[DD-r²SCAN] ordered Hf0.5Zr0.5O2 (Pc), hafnium-site tungsten, alloy with ordered site occupancies, energetically preferred defect structure taken separately for each charge (remark: not checked against measurements): E(+/0) - E_VBM = 3.72 eV, pressure derivative of the (+1/0) level position above the valence-band maximum = 14 meV/GPa, pressure coefficient of the (+1/0) transition level relative to the conduction band, as depth below the CBM = 0 meV/GPa
[transition-state theory on CCSD(T)//PBE0-D3(BJ)] gas-phase reaction SnMe(NMe2)3 + HF → SnMeF(NMe2)2 + HNMe2 (remark: not checked against measurements; the reactants first form a complex; the barrier from the reactants' complex may be much higher): log10 of the pseudo-first-order rate constant in s⁻¹ at 100 Pa of co-reactant and 400 °C = 6.4
[LAK on r²SCAN geometries] reduced-density amorphous InGaZnO4 (ρ = 4.75 g cm⁻³), In atom (with a share of the trapped electrons; neighbours O at 2.15, 2.25, 2.50 and 2.52 Å; nearest metal Zn at 2.70 Å; 2.47 Å from the defect) at an O vacancy holding one H (charge -1; as H on metal; the missing O was bonded to 1 In, 1 Ga and 1 Zn; nearest metals Zn at 1.6 Å, Ga at 2.0 Å, In at 2.5 Å, Ga at 3.2 Å and Zn at 3.7 Å) (remark: such values missed their lab check, which had only other elements; a learned potential made the glass; metals trap two of the electrons, and in HSE06 such forms are almost never as stable as charge +1): C_Q (e²qQ/h) of ¹¹⁵In = 283 MHz, asymmetry parameter of the nuclear quadrupole interaction = 0.87
[rev-vdW-DF2] elementary step Ir(cyclo[CCHCHCHCH])(CH2CHCHCH2)(ads) → Ir(CH2CHCHCH2)(ads) + cyclo[CCHCHCHCH](ads) on the Ir(211) surface (remark: this method missed its lab check): Ea from the adsorbed reactant = 1.44 eV
[rev-vdW-DF2] reaction cyclo[C(CH3)CH2CHCHCHCH]* → PhMe* + H* on Mo(110) (remark: not checked against measurements): ΔrE for separately adsorbed species = -0.92 eV
[PBEsol ΔSCF on r²SCAN+rVV10 geometries] hydroxylated α-Al2O3(0001) surface with 15.3 bridging OH groups per nm², surface O atom (bonded to H and 2 Al, and to Hf of the adsorbate; donating an H bond to O; level with the adsorbate-free surface's top heavy atom) beside the adsorbed product of the step O-Hf(NEtMe)3* + H2O → O-Hf(NEtMe)2(OH)* + HNEtMe (earlier: Hf(NEtMe)4 binds at O-H and loses NEtMe as HNEtMe), surface coverage 0.73 nm⁻² (remark: its lab check passed, but had no case like this; the product may have lower forms): O 1s XPS peak position on a binding-energy scale zeroed at the adsorbate-free surface's vacuum level and calibrated with one measured line = 535.95 eV, O 1s relative binding energy (substrate line set to zero) = 1.61 eV
[r²SCAN+rVV10] isolated slab with 6 metal-atom layers built from bulk ferroelectric Pca21 HfO2 in the (001) orientation, polar axis: c, cell: 1x2 (52 Å²), positive face: F⁻ added, negative face: F replaces O, 1 of each per cell (remark: not checked against measurements; the k-mesh can miss a band edge): bulk-referenced electron affinity (positive polarization face) = 3.29 eV, χ (bulk CBM, P⁻ surface) = 3.54 eV
[ωB97M-V//ωB97X-D3(BJ)] the gas-phase ligand exchange MoH2Cp2 + AlCl3 → MoH2CpCl + AlCpCl2 (remark: not checked against measurements): ΔHTS (298 K, singlet, step 1 of 2, vs. separated reactants) = 49.3 kJ mol⁻¹